First-principles data

formula & case & method & remark & reactive adsorption energy from the gas (negative if exothermic) [eV] \\
\hline
BuPO3H2 adsorbed on dried amorphous SiO2, with strained, exposed Si and 1.4 free OH per nm² & coverage 0.69 per nm², reacted: split into C4H10PO3 (on Si) and H (on O), 1 O-H bond opened & r2SCAN+rVV10 & this method missed its lab check; one small patch, and a learned potential made the glass; the surface is metastable, as it has a lower form; other products may be lower & -3.52 \\
MoO$_2$Cl$_2$/Si(110):H, with each top-layer Si bonded to a single H & coverage 0.80 per nm², reacted: MoO2HCl2 (with H from the surface, on Si) & HSE06-D3//r2SCAN+rVV10 & not checked against measurements; other products may be lower & -0.77 \\